{"compound": "protolytic elimination of H2 from SiHCl3 + CH3SH to form SiCl3SCH3 in the gas phase", "method": "ωB97X-D3(BJ)", "molar activation entropy from infinitely separated reactants along the singlet reaction path at 1 bar and 298 K [J/(mol K)]": -157.4, "ZPE(TS) − ΣZPE(isolated reactants) for the singlet path [kJ mol⁻¹]": -3.7}
{"compound": "gas-phase silylation Ti(CH3)2Cp2 + SiH4 → Ti(SiH3)(CH3)Cp2 + CH4", "method": "ωB97X-D3(BJ)", "molar activation entropy from infinitely separated reactants along the singlet reaction path at 1 bar and 298 K [J/(mol K)]": -172.3, "ZPE(TS) − ΣZPE(isolated reactants) for the singlet path [kJ mol⁻¹]": 14.9}
{"compound": "gas-phase reaction Cu(acac)2 + Cl → Cu(CH3C(O)CHC(CH2)O)(acac) + HCl", "system": "acac: acetylacetonate", "method": "ωB97X-D3(BJ)", "transition-state entropy relative to the separated reactants at 298 K and 1 bar for the triplet pathway [J/(mol K)]": -107.6, "zero-point correction to the triplet barrier height measured from the separated reactants [kJ mol⁻¹]": -18.1}